DFT results

| Crystal | Case | Functional | Remark | NQCC C_Q for ¹⁷O [MHz] | Asymmetry parameter of the nuclear quadrupole interaction |
|---|---|---|---|---|---|
| InGaZnO4 (amorphous, low density, 5.24 g/cm³) | O atom (bonded to 2 In, 1 Ga and 1 Zn at 1.93 to 2.28 Å), pristine structure from quench run 4 | r2SCAN meta-GGA | such values missed their lab check; a learned potential made the glass | -1.64 | 0.08 |